Formula & Space group & Case & Theory & Remark & Result \\
\hline
K₂GeSe₃ & P1̄ & Ge vacancy (VGe) & r2SCAN+rVV10 with HSE06 band edges & - & zero-phonon line for electron capture in charge state +1 2.00 eV; lattice reorganization energy λ (e⁻ capture, initial q = +1) 0.71 eV; PL band maximum ħω_max for radiative capture of a CBM electron in charge state +1 1.28 eV; photoluminescence linewidth at 300 K for recombination of a conduction-band electron with the defect in charge state +1 0.46 eV \\
AgVO₃·H₂O & Pnma & Ag vacancy (Vac_Ag) & r2SCAN+rVV10 with HSE06 band edges & further charges may be stable & zero-phonon line for electron capture in charge state 0 2.34 eV; lattice reorganization energy λ (e⁻ capture, initial q = 0) 0.57 eV; avg. phonon energy (e⁻ capture at q = 0) 107 meV; classical barrier for electron capture by multiphonon emission at a center of charge 0 1.36 eV; PL band maximum ħω_max for radiative capture of a CBM electron in charge state 0 1.77 eV; photoluminescence linewidth at 300 K for recombination of a conduction-band electron with the defect in charge state 0 0.59 eV \\